With GFN1-xTB (tight binding), we obtain for Al4As3Sb in R3m (+1% uniaxial strain along [0001]) a cell volume per atom of 22.7 Å3/atom.

Calculations on Co7Pt in No. 225 ((001) plane strained biaxially by +2%) with PBEsol+SOC yield a net magnetization of 1.48 μB per atom.

Calculations on UIrSn2 in No. 71 with DFT-LDA yield a cell volume per atom of 21.8 Å3/atom.

Calculations on Fe2PtNi4 in No. 44 with PET-OMat-S (machine-learned potential) yield a lowest zone-center optical phonon frequency (negative if imaginary) of 69.25 cm⁻¹.